Density: theory against experiment

### TmAl3 (Pm-3m)
| source | value | notes |
|---|---|---|
| r²SCAN | 5.62 g/cm³ | calculated |
| PBEsol | 5.671 g/cm³ | calculated |
| lab | 5.598 g/cm³ | X-ray density |

### Mn5O8 (C2/m)
| source | value | notes |
|---|---|---|
| r²SCAN+rVV10 | 5.05 g/cm³ | calculated |
| PBE0 | 4.94 g/cm³ | calculated |
| r²SCAN | 5 g/cm³ | calculated |
| PBEsol | 5.141 g/cm³ | calculated |
| PBE | 4.9 g/cm³ | calculated |
| lab | 4.85 g/cm³ | monoclinic, 293 K |

### Sc5Si3 (P63/mcm)
| source | value | notes |
|---|---|---|
| revTPSS | 3.32 g/cm³ | calculated |
| r²SCAN+rVV10 | 3.29 g/cm³ | calculated |
| PBEsol | 3.36 g/cm³ | calculated |
| r²SCAN | 3.27 g/cm³ | calculated |
| PBE | 3.26 g/cm³ | calculated |
| lab | 3.3 g/cm³ | Mn5Si3 type |
| lab | 3.299 g/cm³ | X-ray |

### Mo2S3 (P21/m)
| source | value | notes |
|---|---|---|
| PBEsol | 6.01 g/cm³ | calculated |
| r²SCAN | 5.73 g/cm³ | calculated |
| r²SCAN+rVV10 | 5.81 g/cm³ | calculated |
| PBE | 5.736 g/cm³ | calculated |
| r²SCAN+D4 | 5.81 g/cm³ | calculated |
| lab | 5.91 g/cm³ | 288 K |
| lab | 5.806 g/cm³ | monoclinic, calculated from unit cell, X-ray |

### ilvaite (CaFe3Si2O8(OH)) (Pnma)
| source | value | notes |
|---|---|---|
| r²SCAN+U | 4.04 g/cm³ | calculated |
| lab | 4.1 g/cm³ | ilvaite |
| lab | 4.064 g/cm³ | ilvaite, calculated from X-ray cell |

### NaAl(SO4)2 (C2/m)
| source | value | notes |
|---|---|---|
| r²SCAN+rVV10 | 2.97 g/cm³ | calculated |
| r²SCAN | 2.88 g/cm³ | calculated |
| HSE06 | 2.79 g/cm³ | calculated |
| lab | 2.85 g/cm³ | monoclinic |

### La2W3O12 (C2/c)
| source | value | notes |
|---|---|---|
| HSE06 | 6.5 g/cm³ | calculated |
| r²SCAN | 6.56 g/cm³ | calculated |
| r²SCAN+U | 6.55 g/cm³ | calculated |
| lab | 6570 kg/m³, or 6.57 g/cm³ | - |

### goethite (FeO(OH)) (Pnma)
| source | value | notes |
|---|---|---|
| r²SCAN+U | 4.23 g/cm³ | calculated |
| PBE | 4.181 g/cm³ | calculated |
| r²SCAN+rVV10 | 4.32 g/cm³ | calculated |
| r²SCAN+U+rVV10 | 4.28 g/cm³ | calculated |
| r²SCAN | 4.26 g/cm³ | calculated |
| lab | 4.3 g/cm³ | goethite (α), natural mineral |

### orthorhombic SnCl2 (Pnma)
| source | value | notes |
|---|---|---|
| r²SCAN | 3.77 g/cm³ | calculated |
| r²SCAN+rVV10 | 3.64 g/cm³ | calculated |
| lab | 3.95 g/cm³ | given as specific gravity |
| lab | 3.9 g/cm³ | orthorhombic |
| lab | 3.951 g/cm³ | - |
| lab | 3.952 g/cm³ | 298 K, solidified from melt, specific gravity 25/4 C |

### Ca(N3)2 (Fddd)
| source | value | notes |
|---|---|---|
| r²SCAN | 2.24 g/cm³ | calculated |
| r²SCANh | 2.24 g/cm³ | calculated |
| PBE | 2.14 g/cm³ | calculated |
| r²SCAN+rVV10 | 2.28 g/cm³ | calculated |
| HSE06 | 2.19 g/cm³ | calculated |
| lab | 2.2 g/cm³ | - |

### tephroite (Mn2SiO4)
| source | value | notes |
|---|---|---|
| r²SCAN+U | 4.12 g/cm³ | calculated |
| r²SCANh | 4.18 g/cm³ | calculated |
| HSE06 | 4.13 g/cm³ | calculated |
| r²SCAN+U+rVV10 | 4.16 g/cm³ | calculated |
| r²SCAN | 4.17 g/cm³ | calculated |
| lab | 4.044 g/cm³ | tephroite |
| lab | 4.1 g/cm³ | tephroite, mineral specific gravity |

### K2Pb2O3 (I213)
| source | value | notes |
|---|---|---|
| PBE | 5.59 g/cm³ | calculated |
| HSE06 | 5.8 g/cm³ | calculated |
| r²SCAN | 5.95 g/cm³ | calculated |
| r²SCAN+rVV10 | 6.17 g/cm³ | calculated |
| vdW-DF-cx | 6.05 g/cm³ | calculated |
| lab | 5.98 g/cm³ | cubic |

### CoP2 (P21/c)
| source | value | notes |
|---|---|---|
| PBE | 5.11 g/cm³ | calculated |
| r²SCAN | 5.17 g/cm³ | calculated |
| PBEsol | 5.29 g/cm³ | calculated |
| r²SCAN+rVV10 | 5.21 g/cm³ | calculated |
| lab | 5.08 g/cm³ | monoclinic, 300 K |

### Li4Sr3Sb4 (Immm)
| source | value | notes |
|---|---|---|
| r²SCAN+rVV10 | 4.55 g/cm³ | calculated |
| PBE | 4.47 g/cm³ | calculated |
| r²SCAN | 4.48 g/cm³ | calculated |
| lab | 4.52 g/cm³ | single crystal, measured density |

### BeO (P42/mnm)
| source | value | notes |
|---|---|---|
| HSE06 | 2.935 g/cm³ | calculated |
| r²SCAN0 | 2.97 g/cm³ | calculated |
| PBEsol | 2.901 g/cm³ | calculated |
| r²SCAN | 2.92 g/cm³ | calculated |
| PBE | 2.85 g/cm³ | calculated |
| lab | 2.69 g/cm³ | β, tetragonal, theoretical density, high-temperature phase |

### CrUS3 (Pnma)
| source | value | notes |
|---|---|---|
| r²SCAN | 6.48 g/cm³ | calculated |
| lab | 6.5 g/cm³ | ScYS3 type, single crystal, directly measured, not X-ray density |